When the reaction [C6H6N]* + MoOF4 → F* + [C6H6N]MoOF3 at a full inhibitor layer of aniline (bound by aniline + OH* → C6H6N* + H2O; 4.5 per nm²), less one molecule per cell, on amorphous Al2O3 with 7.2 OH per nm² (1.11 nm² cell, gas at 10 Pa) is calculated with transition-state theory on HSE06-D3(BJ)//r²SCAN+rVV10 (remark: not checked against measurements; from a constrained structure, not a true saddle; in the adsorbed product the ligand only bridges to the surface; its electronic state is in doubt; one patch of a glass that a learned potential made; the slab has a lower form; with estimated vibrations), the log10 of the site-normalised net rate (s⁻¹) at 250 °C, parallel reactions not considered is -1.1, the log10 of the site-normalised net rate (s⁻¹) at 400 °C, parallel reactions not considered is -1.1 and the log10 of the site-normalised net rate (s⁻¹) at 550 °C, parallel reactions not considered is -1.0.

We ran ωB97M-V//ωB97X-D3(BJ) on the gas-phase dissociation Ni(acac)2⁻ → Ni(acac) + acac⁻ (acac: acetylacetonato) (remark: not checked against measurements; the double hybrid and the other functionals disagree) and found that its dissociation energy at 0 K is 1.97 eV.

When an O atom (bonded to 3 In and 1 Zn; 2.71 Å from the defect) at an O vacancy holding one H (charge -1; as H on metal; the missing O was bonded to 2 In, 1 Ga and 1 Zn; nearest metals In at 1.5 Å, In at 1.8 Å, In at 2.6 Å, In at 2.8 Å and Ga at 3.4 Å) in In-Ga-Zn oxide (amorphous, 2:3:1 metal atomic ratio) is calculated with HSE06 on r²SCAN geometries (remark: such values missed their lab check; a learned potential made the glass; metals trap two of the electrons, and in HSE06 such forms are almost never as stable as charge +1), the ¹⁷O QCC (C_Q) is -2.49 MHz.

We ran HSE06 on r²SCAN geometries on an O atom (bonded to 1 In and 2 Ga; 2.69 Å from the defect) at an O vacancy holding two H (charge +2; as one H on metal and a hydroxyl; the missing O was bonded to 3 In; nearest metals In at 1.9 Å, In at 2.1 Å, In at 2.3 Å, In at 3.1 Å and Ga at 3.3 Å) in In-Ga-Zn oxide (amorphous, 2:1:1 metal atomic ratio) (remark: such values missed their lab check; a learned potential made the glass) and found that its ¹⁷O QCC (C_Q) is 3.71 MHz.

We ran LAK ΔSCF on r²SCAN geometries on a metal with a share of the trapped electrons at an O vacancy (charge 0) in In-Ga-Zn oxide (amorphous, 1:1:4 metal atomic ratio) (remark: not checked against measurements; a learned potential made the glass; some sites may ionize in a larger cell) and found that its average In 3d binding energy shift for 6 sites occupied by In, with respect to the In average in the defect-free film is -0.34 eV, its In 3d CLS (min. of 6 In sites, site BE minus average In BE in the defect-free film) is -0.82 eV, its In 3d core-level binding energy shift relative to the In average in the defect-free film (maximum over 6 sites where the atom is In) is 0.25 eV and its 1-sigma scatter of the In 3d core-electron binding energy shift (ΔCEBE) across 6 sites where the atom concerned is indium is 0.35 eV.

We ran harmonic transition-state theory on optB88-vdW//rev-vdW-DF2 on dissociation of H from adsorbed SiH₃OC(CH₃)(CHC(CH₃)(O)), leaving SiH₂OC(CH₃)(CHC(CH₃)(O))* with H* also adsorbed, at Rh(111) (remark: the same calculation in rev-vdW-DF2 missed its lab check on barriers; a lower, chelated state may have been missed; the path may rise further; the barrier may be far too high, as the path may not begin at the reactant's lowest pose; it probably has a faster way to split; only an estimate, as no saddle converged; a reactant or product has no intact minimum; further bonds break past the saddle) and found that its log10 of the forward rate coefficient in s⁻¹ at 200 °C is 3.9, its log10 of the forward rate coefficient in s⁻¹ at 300 °C is 5.7 and its log10 of the forward rate coefficient in s⁻¹ at 400 °C is 6.9.

We ran r²SCAN+rVV10//rev-vdW-DF2 on the elementary step Mo(NH₂)Br₂* → MoBr₂* + NH₂* on the Mo/N termination of β-Mo₂N(001) (remark: this method puts whole depositions too far uphill) and found that its reaction energy with each species adsorbed separately is 0.11 eV.

We ran DD-RSH-CAM on a substitutional Er impurity at the Ti site in anatase (titanium dioxide) (remark: this method missed its lab check on levels) and found that its no-phonon line energy for electron trapping by the defect in charge state 0 is 2.91 eV, its lattice relaxation energy for electron capture by the 0 charge state is 1.63 eV, its average vibrational quantum for electron capture by a centre of charge 0 is 57 meV, its Huang–Rhys factor S (lower bound, electron capture, q = 0) is 28.5, its classical energy barrier to non-radiative electron capture by the defect in charge state 0 is 0.25 eV and its luminescence band maximum for radiative capture of an electron by the defect with charge 0 is 1.28 eV.

When the gas-phase reaction ZrCp2Cl2 + NH3 → ZrCpCl2(NH2) + CpH is calculated with transition-state theory on PBE0-D3(BJ) (remark: not checked against measurements; the barrier from the reactants' complex may be much higher), the base-10 logarithm of the per-molecule reaction rate in s⁻¹ at 200 °C and p(co-reactant) = 100 Pa is -12.0, the base-10 logarithm of the per-molecule reaction rate in s⁻¹ at 300 °C and p(co-reactant) = 100 Pa is -9.4 and the base-10 logarithm of the per-molecule reaction rate in s⁻¹ at 400 °C and p(co-reactant) = 100 Pa is -7.6.

When the gas-phase reaction Ir(MeCp)(chd) → Ir(MeCp) + chd (chd: 1,3-cyclohexadiene) is calculated with r²SCAN-D4//PBE0-D3(BJ) (remark: not checked against measurements), the molar enthalpy of reaction at 298 K is 453.3 kJ/mol.

We ran HSE06 on r²SCAN+rVV10 geometries on perovskite-phase PbTiO₃ ((001) film at +1% biaxial strain, space group Amm2) (remark: not checked against measurements) and found that its theoretical band gap is 3.20 eV.

We ran HSE06-D3(BJ)//r²SCAN+rVV10 on the reaction N-H* + HfCp2Cl2 → N-Hf(C5H5)2Cl* + HCl (HfCp2Cl2 = dichlorobis(cyclopentadienyl)hafnium) on (3 NH₂ + 1 NH₃) per 4 top Al atoms on AlN(0001) (1.00 nm² supercell) (remark: r2SCAN+rVV10 missed its lab check on barriers; a higher saddle may lie on the way; the polar slab has an unscreened field) and found that its energy barrier with respect to the adsorbed state is 1.83 eV and its ETS − E(separated reactants) is 1.02 eV.

We ran ωB97M(2) with measured sublimation enthalpies and rev-vdW-DF2's formation energy of the solid on the reaction RuCp2(g) + 1/2 [Al(N(CH3)2)3]2(g) → RuAl(s) + 2 CpH(g) + 3 CH3NCH2(g) + 1/2 H2(g) (remark: the same calculation in ωB97M-V missed its lab check) and found that its enthalpy of reaction at 298 K is 4.86 eV.

When the gas-phase electron–Sn(GeH₃)Cl₃ collision process yielding the Sn(GeH₃)Cl₂⁺ fragment ion, a neutral Cl atom and 2 free electrons is calculated with r²SCAN-D4//ωB97X-D3(BJ) (remark: not checked against measurements), the thermochemical threshold Eth(0 K) is 11.23 eV.

When an O vacancy near the interface of orthorhombic Hf0.5Zr0.5O2(100) on amorphous SiO2 (4.6 Å into the amorphous SiO2 from interface 2, at a site bonded to 2 Si, Fermi level at the VBM of orthorhombic Hf0.5Zr0.5O2, against O2 molecules) is calculated with r2SCAN meta-GGA (remark: one site in one model; not checked against measurements), the formation energy, charge state +1 is 5.41 eV and the formation energy, charge state 0 is 5.42 eV.

We ran DFT (PBEsol) on diffusion of the Al vacancy along the coincidence interface of RuAl(110) with Si-terminated 3C-SiC(111) (periodic interface cell with 13:20 surface cells, 16.1° between the lattices, SiC strain 0.8% × -1.3%) (remark: the same calculation in r2SCAN missed its lab check; an idealized interface; not relaxed in its magnetic state) and found that its segregation energy referenced to the identical defect in bulk RuAl (negative values favor segregation) is -1.48 eV.

When the reaction [C2H5O]* + Ru(EtCp)(dmpd) → dmpd* + [C2H5O]Ru(EtCp) (Ru(EtCp)(dmpd) = (2,4-dimethylpentadienyl)(ethylcyclopentadienyl)ruthenium) at a full inhibitor layer of ethanol (bound by EtOH → C2H5O* + ½ H2; 6.7 per nm²), less one molecule per cell, on TiN (100), bare (10 Pa gas pressure, 1.78 nm² cell) is calculated with transition-state theory on r²SCAN+rVV10 (remark: not checked against measurements; from a constrained structure, not a true saddle; with estimated vibrations), the log10 of the first-order pre-exponential factor for reaction of the adsorbed species in s⁻¹ at 250 °C is 13.6 and the log10 of the first-order rate constant for reaction of the adsorbed species, in s⁻¹, at 250 °C is -38.8.

We ran rev-vdW-DF2//r²SCAN+rVV10 on the reaction Ru(C6H6)(chd) → C12H13Ru* + H* (by C-H scission, and then H2O leaves to the gas, taking the surface's OH with it; Ru(C6H6)(chd) = (benzene)(1,3-cyclohexadiene)ruthenium) on Cu2O(100) with 5.6 bridging OH per nm² (a model of copper's native oxide) (1.43 nm² cell) (remark: not checked against measurements) and found that its ΔE, separated reactants → adsorbed products, annealed surface is -0.64 eV, its annealed-surface reaction energy, separated reactants to separated products is -0.03 eV and its gaseous product desorption energy is 0.61 eV.

We ran rev-vdW-DF2 on the (010) surface of ZrSi2 [Cmcm] (outer planes as cut: Si/Si/Zr/Si2 at depths of 0.0/1.6/2.3/4.5 Å, axes: 3.7 × 14.8 × 3.7 Å) (remark: not checked against measurements) and found that its surface energy (at mid-range chemical potentials) is 2.05 J/m2, its surface energy (Si-poor limit) is 2.12 J/m2 and its surface energy (Si-rich limit) is 1.99 J/m2.

When the etch step *MoI2 + *I → MoI3(g) (the Mo is an adatom, and takes I from the terrace) on Mo(110) with 3.6×10¹⁴ I/cm² on its terrace (1.12 nm² surface cell) is calculated with r²SCAN+rVV10 (remark: not checked against measurements; another form of the site takes a further ligand with no barrier), the ΔE to the adsorbed final state, prior to desorption is -0.10 eV.

We ran r²SCAN+rVV10 on a free-standing ZrO₂ slab (parent phase: polar orthorhombic Pca21, orientation: (011), cation layers: 4) (c as the polar axis, unpassivated, surface polarity assigned as cleaved) (remark: not checked against measurements; the film left that phase as it relaxed, and what it became depends on the search) and found that its out-of-plane distance between metal-ion layers 1 and 2, numbered from the positively poled face is 1.079 Å, its out-of-plane distance between metal-ion layers 2 and 3, numbered from the positively poled face is 2.644 Å and its out-of-plane distance between metal-ion layers 3 and 4, numbered from the positively poled face is 1.078 Å.

When a substitutional Co impurity at the Si site in 4H-silicon carbide (site 2b, first coordination shell 4 × C, average site–C distance 1.89 Å) is calculated with HSE06 hybrid DFT (remark: this method missed its lab check on levels), the zero-phonon line for hole capture in charge state -2 is 1.84 eV, the relaxation energy for hole capture in charge state -2 is 0.28 eV, the average phonon energy for hole capture in charge state -2 is 93 meV, the HR factor S, lower limit (h⁺ capture, charge state -2) is 3.0, the classical hole capture barrier from the configuration coordinate diagram (initial charge -2) is 2.17 eV and the free-to-bound emission peak (radiative hole capture, initial q = -2) is 1.56 eV.

When gaseous H2Se (name: hydrogen selenide) is calculated with B2GP-PLYP-D3(BJ)//ωB97X-D3(BJ) (remark: not checked against measurements), the adiabatic ionization energy (AIE) is 9.71 eV.

We ran HSE06 on r²SCAN+rVV10 geometries on Gd,Sc-codoped polar orthorhombic (Pca2_1) HfO₂ with Gd on 6.25% and Sc on 6.25% of the cation sites and compensating vacancies on 3.12% of the O sites (zero external stress, one special quasi-random Hf₂₈Gd₂Sc₂O₆₂ cell, domain-wall-free switching with interchange of the spacer and polar layers) (remark: not checked against measurements) and found that its energy barrier to polarisation reversal, ΔEb is 42.7 meV per formula unit.